Computed values

| compound | symmetry | functional | result |
|---|---|---|---|
| hexagonal Mg$_3$PtAu$_2$Ga$_3$ | #189 | r2SCAN | shear modulus 30.3 GPa; elastic modulus 82.0 GPa; Poisson ratio (ν) 0.35; calculated density 9.24 g cm⁻³; bulk modulus 87.0 GPa; universal anisotropy 1.2 |
| CaSc4Pt5 | P4/mmm | r2SCAN | interband contribution to ε$_2$ at 3 eV 3.3; interband contribution to ε$_2$ at 5 eV 15 |
| monoclinic YSc$_3$Te$_2$ | #12 | r²SCAN+rVV10 | free-carrier plasma frequency 1.42 eV; rms band velocity at the Fermi level 2.15 ×10⁵ m/s; bulk resistivity × electron mean free path 57.1 ×10⁻¹⁶ Ω m²; lowest Drude plasma frequency 1.24 eV; plasma frequency along the direction where it is highest 1.63 eV; ρ × λ (best axis) 42.3 ×10⁻¹⁶ Ω m² |
| tetragonal CrNi$_6$Ag | #123 | r2SCAN | logarithmic derivative of the magnetic moment with respect to volume 2.18; bulk modulus 181 GPa |